Computed values

rhombohedral SrCr2SnO6 (R3) (at T = 300 K) was studied in r²SCAN+U, where its κ_L along a equals 12 W m⁻¹ K⁻¹, its κ_L,b equals 12 W m⁻¹ K⁻¹ and its lattice thermal conductivity κ_l in the c direction equals 10 W m⁻¹ K⁻¹. Within r2SCAN, monoclinic KNa3WO5 (C2/m) (at T = 300 K) is found to have a lattice thermal conductivity κ_L of an individual 100 nm crystallite along the a axis of 1.8 W m⁻¹ K⁻¹, an intragranular κ_lat along the b axis (grain size 100 nm) of 1.8 W m⁻¹ K⁻¹ and a c-axis κ_ph within one 100 nm crystallite of 1.2 W m⁻¹ K⁻¹. Within r2SCAN, orthorhombic BaGd2ZnO5 (Pnma) (at T = 300 K) is found to have a cubic-to-harmonic force ratio in percent at classical thermal displacements of 15, a Γ_4ph as a percentage of Γ_total for heat-carrying phonons of 12 and a percentage contribution of tunneling to thermal conductivity of 19. Within r2SCAN, monoclinic BaNp(PO4)2 (C2/c) is found to have a heat of formation of -3.07 eV atom⁻¹. Within r²SCAN+U, orthorhombic CaMo2O4 (Pmmn) (at T = 600 K) is found to have a cubic-to-harmonic force ratio in percent at classical thermal displacements of 23, a Γ_4ph as a percentage of Γ_total for heat-carrying phonons of 15 and a percentage contribution of tunneling to thermal conductivity of 11. Cs2Ag2ZrTe4 (C222) was studied in r²SCAN and r²SCAN+rVV10, where its highest linear electro-optical (Pockels) coefficient equals 0.95 pm/V, its maximum electro-optic figure of merit n³r equals 12.9 pm/V and its maximum n³r/ε with ε along the applied field equals 1.57 pm/V. orthorhombic BaCuScS3 (Cmcm) was studied in HSE06, where its high-frequency dielectric constant ε_∞ equals 6.23, its real part of the refractive index equals 2.50, its double refraction equals 0.205, its sub-bandgap reflectance equals 0.183 and its electronic part of the polarisability (α_el) equals 19.5 Å³ per formula unit. Within r2SCAN, Nb2C (Pnma) is found to have a maximum phonon energy of 83 meV.